First-principles data

LDA run on Mo2Re2SSe7 in P3m1, P = 6 GPa finished: density of electronic states g(E) within roughly 0.4 eV on either side of the Fermi level = 0.525 states/eV per atom
PBE run on Ta3Zr5Si8 in Pmm2 finished: density of electronic states g(E) within roughly 0.4 eV on either side of the Fermi level = 0.518 states/eV per atom
PBE run on LaYRh6Ga4 in P6/mmm (remark: doubtful) finished: density of electronic states g(E) within roughly 0.4 eV on either side of the Fermi level = 0.537 states/eV per atom
rSCAN run on Fe3Co2Ni7 in Pmmm finished: density of electronic states g(E) within roughly 0.4 eV on either side of the Fermi level = 0.540 states/eV per atom, spin polarization ratio near the Fermi energy = -48.08 %, max. atomic spin moment ms = 3.099 μ_B
PBE run on Hf2GeNbO8 in Pmm2, keeping the Hf2ZrNbO8 lattice (remark: doubtful) finished: density of electronic states g(E) within roughly 0.4 eV on either side of the Fermi level = 0.201 states/eV per atom
PBEsol run on ordered Si3.5Ge0.5C3 in Cm, P = 8 GPa finished: density of electronic states g(E) within roughly 0.4 eV on either side of the Fermi level = 0.161 states/eV per atom
PBEsol run on HfZr4V2N7 in Cm, ε_biax = +2% in the (001) plane finished: density of electronic states g(E) within roughly 0.4 eV on either side of the Fermi level = 0.448 states/eV per atom, energy relative to the unstrained structure = 14.11 meV per atom, mean in-plane stress σ∥ (positive = tensile) = 10.08 GPa
PBE run on AlTa2C3 in Cmcm finished: density of electronic states g(E) within roughly 0.4 eV on either side of the Fermi level = 0.194 states/eV per atom
rev-vdW-DF2 run on V2WMoS8 in P-6m2 finished: density of electronic states g(E) within roughly 0.4 eV on either side of the Fermi level = 0.321 states/eV per atom, spin polarization ratio near the Fermi energy = -15.83 %, max. atomic spin moment ms = 0.650 μ_B
r2SCAN+rVV10 run on HfZrTa3NbC6 in Cm, +2.25% strain along [001], no Poisson relaxation finished: density of electronic states g(E) within roughly 0.4 eV on either side of the Fermi level = 0.292 states/eV per atom
PBE+D3(BJ) run on Pt4SSe4Te3 in P3m1 (remark: doubtful: the average over energy may be far from the value at the Fermi level itself, and can even change the other way) finished: density of electronic states g(E) within roughly 0.4 eV on either side of the Fermi level = 0.327 states/eV per atom
vdW-DF-C09 run on FeCoO2 in P3m1, uniaxial [0001] strain of -1.5% finished: density of electronic states g(E) within roughly 0.4 eV on either side of the Fermi level = 1.041 states/eV per atom, spin polarization ratio near the Fermi energy = -63.99 %, max. atomic spin moment ms = 3.612 μ_B
WC run on WSe3 in P6/mmm finished: density of electronic states g(E) within roughly 0.4 eV on either side of the Fermi level = 0.747 states/eV per atom
PBE+D3(BJ) run on W2Sn2S7Se in Pm finished: density of electronic states g(E) within roughly 0.4 eV on either side of the Fermi level = 0.323 states/eV per atom
PBE run on Hf3ScTi4Si8 in Pm, ε_biax = +2.4% in the (001) plane finished: density of electronic states g(E) within roughly 0.4 eV on either side of the Fermi level = 0.426 states/eV per atom
rev-vdW-DF2 run on Nb2S2TeSe in R3m finished: density of electronic states g(E) within roughly 0.4 eV on either side of the Fermi level = 0.757 states/eV per atom
LDA run on SbSe2 in C2/c (remark: doubtful: it relaxed to a cell whose proportions differ from the given one's by over 8%) finished: density of electronic states g(E) within roughly 0.4 eV on either side of the Fermi level = 0.290 states/eV per atom
r2SCAN+D3(BJ) run on Zr3CN2 in C2/m finished: density of electronic states g(E) within roughly 0.4 eV on either side of the Fermi level = 0.279 states/eV per atom
LDA run on CoAg3Cu2Sn6 in P-3m1, +1% uniaxial strain along [11-20] finished: density of electronic states g(E) within roughly 0.4 eV on either side of the Fermi level = 0.463 states/eV per atom
PBEsol run on Ti3Nb3Al2C4 in P3m1, uniaxial [11-20] strain of -1% finished: density of electronic states g(E) within roughly 0.4 eV on either side of the Fermi level = 0.320 states/eV per atom, energy relative to the unstrained structure = 1.320 meV per atom, uniaxial normal stress (compression negative) = -3.180 GPa
PBEsol run on Sn6SiC5 in Cm, P = 4 GPa finished: density of electronic states g(E) within roughly 0.4 eV on either side of the Fermi level = 0.268 states/eV per atom
PBE run on CoNi3Si8 in Pm-3m, ε_biax = -1% in the (111) plane (remark: doubtful) finished: density of electronic states g(E) within roughly 0.4 eV on either side of the Fermi level = 0.182 states/eV per atom
rSCAN run on α-Ta5Si3, ε_biax = +1.6% in the (001) plane finished: density of electronic states g(E) within roughly 0.4 eV on either side of the Fermi level = 0.357 states/eV per atom
PBE run on NaMo2O4 in Fd-3m (remark: not the ground state) finished: density of electronic states g(E) within roughly 0.4 eV on either side of the Fermi level = 0.611 states/eV per atom, spin polarization ratio near the Fermi energy = 56.58 %, max. atomic spin moment ms = 1.170 μ_B